{"compound": "WGdN3", "space_group": "P21/m", "method": "hybrid DFT (HSE06)", "theoretical band gap [eV]": 2.77}
{"compound": "GeS", "space_group": "Pmma", "method": "hybrid DFT (HSE06)", "theoretical band gap [eV]": 0.63, "experiment": "GeS (orthorhombic, Pnma): band gap 1.74 eV (4.2 K)"}
{"compound": "AlIn5", "space_group": "Cm", "method": "DFT (r2SCAN)", "theoretical band gap [eV]": 0.00}
{"compound": "IrZnCaO5", "space_group": "C2/c", "method": "hybrid DFT (HSE06)", "theoretical band gap [eV]": 1.43}
{"compound": "Ac2GeBr2", "space_group": "R-3m", "method": "hybrid DFT (HSE06)", "theoretical band gap [eV]": 0.93}
{"compound": "PdCu2Ge", "space_group": "Fmmm", "method": "hybrid DFT (HSE06)", "theoretical band gap [eV]": 0.00}
{"compound": "ScGa7N8", "space_group": "Cm", "method": "GW (G0W0 from r2SCAN)", "theoretical band gap [eV]": 3.57}
{"compound": "TiMnCaSrO6", "space_group": "Pma2", "method": "hybrid DFT (HSE06)", "theoretical band gap [eV]": 2.04}